Calculations on SiF2 adsorbed on amorphous SiO2 with 4.1 OH per nm² (coverage 0.69 per nm², intact) with r²SCAN+rVV10 (remark: this method missed its lab check; one small patch, and a learned potential made the glass; the surface is metastable, as it has a lower form; at best metastable, as a reacted form is lower in r2SCAN+rVV10) yield a binding energy to the surface (negative if bound) of -0.87 eV.

With RPBE-D3//r²SCAN+rVV10, we obtain for acetic acid adsorbed on amorphous HfO2 with 6.7 OH per nm² (coverage 0.84 per nm², intact) (remark: not checked against measurements; one small patch, and a learned potential made the glass) a binding energy to the surface (negative if bound) of -1.01 eV.